K3Na2HgF9 (P-3m1) was studied in r2SCAN, where its nearest neighbours (Hg–F) equals 2.08 Å, its nearest neighbours (Na–F) equals 2.16 Å and its nearest neighbours (K–F) equals 2.62 Å. Rb3GdF6 (C2, no. 5) was studied in r2SCAN, where its nearest neighbours (Gd–F) equals 2.22 Å and its nearest neighbours (Rb–F) equals 2.71 Å.